Simulation summary

Task: estimate the PET-MAD-S 1.6 (machine-learned potential) result for TaNb2VO10 [Pm] (remark: without LO-TO splitting).
Answer: top zone-centre optical mode 968 cm⁻¹

Task: estimate the DFT (PBEsol) result for RuSi2 [Fm-3m] (in the CoSi2 lattice).
Answer: lowest q = 0 optical phonon frequency ν_opt (minus sign if imaginary) 389.8 cm⁻¹